Computed values

[r²SCAN] Au in Fm-3m, Ga on Au's site (remark: the same calculation in PBEsol missed its lab check): one third of the trace of the isotropic elastic dipole tensor, Tr(P)/3 (positive if the defect expands the lattice) = -1.5 eV
[HSE] zincblende SiC, carbon-on-silicon antisite defect, ground-state configuration in each charge state (remark: not checked against measurements): one third of the trace of the isotropic elastic dipole tensor, Tr(P)/3, in the 0 charge state (positive if the defect expands the lattice) = -14.5 eV
[GGA-PBEsol] cubic W in Im-3m, no. 229, molybdenum at a substitutional site (remark: this method missed its lab check): one third of the trace of the isotropic elastic dipole tensor, Tr(P)/3 (positive if the defect expands the lattice) = -0.7 eV
[RPBE] Ag in Fm-3m, Mn on Ag's site (remark: the same calculation in PBEsol missed its lab check): one third of the trace of the isotropic elastic dipole tensor, Tr(P)/3 (positive if the defect expands the lattice) = -1.1 eV
[GGA-PBEsol] Al in Fm-3m, Au on Al's site (remark: this method missed its lab check): one third of the trace of the isotropic elastic dipole tensor, Tr(P)/3 (positive if the defect expands the lattice) = -0.5 eV
[r²SCAN] cubic BN, carbon dopant on a boron site, ground-state configuration in each charge state (remark: not checked against measurements): principal value of the isotropic elastic dipole tensor, P, for q = +1 and EF = E_VBM (positive = expansive) = -2.7 eV
[r²SCAN] diamond cubic Si, ruthenium at a substitutional site, ground-state configuration in each charge state: one third of the trace of the isotropic elastic dipole tensor, Tr(P)/3, in the 0 charge state (positive if the defect expands the lattice) = -1.7 eV
[GGA-PBEsol] alpha-Ta, zirconium at a substitutional site (remark: this method missed its lab check): one third of the trace of the isotropic elastic dipole tensor, Tr(P)/3 (positive if the defect expands the lattice) = 4.5 eV
[RPBE] fcc Ir, single vacancy, in the energetically most favorable arrangement on its migration route (remark: the same calculation in PBEsol missed its lab check): one third of the trace of the isotropic elastic dipole tensor, Tr(P)/3 (positive if the defect expands the lattice) = -11.3 eV
[GGA-PBEsol] zincblende InP, interstitial sodium atom, in the energetically most favorable arrangement on its migration route (remark: the same calculation in r2SCAN missed its lab check): principal value of the isotropic elastic dipole tensor, P, for q = +1 and EF = E_VBM (positive = expansive) = 7.1 eV
[RPBE] fluorite-type CoSi2 in Fm-3m, Sn on Co's site (remark: not checked against measurements): one third of the trace of the isotropic elastic dipole tensor, Tr(P)/3 (positive if the defect expands the lattice) = 22.7 eV
[r²SCAN] rocksalt TiC in Fm-3m, no. 225, vacancy on the titanium sublattice (remark: not checked against measurements): one third of the trace of the isotropic elastic dipole tensor, Tr(P)/3 (positive if the defect expands the lattice) = -0.6 eV
[DD-r²SCAN] zincblende Si0.5Ge0.5, copper dopant on a silicon site, ordered alloy, lowest-energy configuration for each charge state (remark: the spin is unsure; not checked against measurements): one third of the trace of the isotropic elastic dipole tensor, Tr(P)/3, in the 0 charge state (positive if the defect expands the lattice) = -0.5 eV
[HSE] periclase (MgO), nitrogen dopant on an oxygen site, ground-state configuration in each charge state (remark: not checked against measurements): principal value of the isotropic elastic dipole tensor, P, for q = -1 and EF = E_VBM (positive = expansive) = 5.2 eV
[GGA-PBEsol] bcc Nb, indium at a substitutional site (remark: this method missed its lab check): one third of the trace of the isotropic elastic dipole tensor, Tr(P)/3 (positive if the defect expands the lattice) = 3.3 eV
[r²SCAN] fcc Cu, interstitial oxygen atom, in the energetically most favorable arrangement on its migration route (remark: the same calculation in PBEsol missed its lab check): one third of the trace of the isotropic elastic dipole tensor, Tr(P)/3 (positive if the defect expands the lattice) = 11.5 eV